Formula & Symmetry & System & Functional & Density of electronic states g(E) within roughly 0.4 eV on either side of the Fermi level [states/eV per atom] \\
\hline
TiRh₇ & Fm3̄m, cubic & neutral antisite rhodium on the titanium sublattice (Rh_Ti), 32-atom supercell & DFT-r2SCAN & 1.067 \\